First-principles data

Within r²SCAN, a (112̄0)-oriented surface of hexagonal Ti₂PtCuAl₂ (No. 187) (4.3 Å film) is found to have a mean nearest-neighbour distance of 2.666 Å, a z_max − z_min of the slab's atomic positions of 2.765 Å and a smallest interatomic separation of 2.637 Å.
Within HSE06, a (010)-oriented surface of orthorhombic TiVO₄ (No. 26) (8.7 Å film) is found to have a mean nearest-neighbour distance of 1.721 Å, a z_max − z_min of the slab's atomic positions of 8.373 Å and a smallest interatomic separation of 1.604 Å.